{"formula": "Li8PbO6 (lithium lead oxide)", "sg": "R-3", "xc": "r²SCAN", "mean electron effective mass [m_e]": 0.77}
{"formula": "Yb5Ru2O12 (ytterbium ruthenium oxide)", "sg": "C2/m", "xc": "r²SCAN", "electron density of states mass [m_e]": 20, "effective density of conduction states at 300 K [per cm³]": 2.2e+21, "distance to the next conduction band of its spin [eV]": 0.00, "distance to the conduction bottom of the other spin [eV]": 0.32, "hole mass [m_e]": 3.5, "hole density of states mass [m_e]": 6.8}
{"formula": "TlSbO4", "sg": "Cmmm", "xc": "r²SCAN", "distance to the next valence band [eV]": 0.00}
{"formula": "La2YRhO6 (lanthanum yttrium rhodium oxide)", "sg": "P21/c", "xc": "r²SCAN", "mean Bader basin volume (La) [Å³]": 18.3, "mean Bader basin volume (Y) [Å³]": 11.6, "mean Bader basin volume (Rh) [Å³]": 11.9, "mean Bader basin volume (O) [Å³]": 12.9}
{"formula": "V2SeS3", "sg": "C2/m", "xc": "r2SCAN+rVV10", "states at the Fermi level per eV per atom of its element (V 3d)": 0.42, "states at the Fermi level per eV per atom of its element (Se 4p)": 0.11, "states at the Fermi level per eV per atom of its element (S 3p)": 0.061}
{"formula": "Hg3SbAsS3", "sg": "P21/c", "xc": "r2SCAN+rVV10", "formation energy [eV/atom]": -0.21}
{"formula": "intermetallic TiTaIn2", "sg": "P4/mmm", "xc": "r²SCAN", "calculated band gap with spin-orbit coupling [eV]": 0.00}
{"formula": "CaV3O5 (calcium vanadium oxide)", "sg": "P21/m", "xc": "r²SCAN", "Neel temperature [K]": 368, "mean field temperature [K]": 544, "Curie Weiss temperature [K]": -349, "magnon bandwidth [meV]": 145, "fastest magnon speed [km/s]": 33, "slowest magnon speed [km/s]": 25}
{"formula": "PON", "sg": "P32", "xc": "r2SCAN shifted to the HSE06 gap", "refractive index at long wavelengths": 1.79, "electronic permittivity": 3.19, "refractive index at 589 nm": 1.81, "birefringence at long wavelengths": 0.015, "birefringence at 589 nm": 0.017, "Abbe number": 61}
{"formula": "Hf6Fe5Co", "sg": "Immm", "xc": "r²SCAN", "sizes of spin moments (with spin-orbit coupling, Fe) [μB]": 1.07, "sizes of spin moments (with spin-orbit coupling, Co) [μB]": 1.31}
{"formula": "intermetallic Zr5Ru6Ga", "sg": "Immm", "xc": "r²SCAN", "reflectance (450 nm) [%]": 51, "reflectance (550 nm) [%]": 49, "reflectance (633 nm) [%]": 51, "reflectance (650 nm) [%]": 51}
{"formula": "intermetallic PdPtCuIn", "sg": "Pmmm", "xc": "r²SCAN", "unscreened plasma energy of free electrons [eV]": 5.18, "least unscreened plasma energy over polarisations [eV]": 4.26, "plasmonic quality −ε1/ε2 at 633 nm": 0.37, "sunlight absorbed by an opaque piece [%]": 35, "daylight through a 10 nm film [%]": 26, "width of hyperbolic range [eV]": 0.00}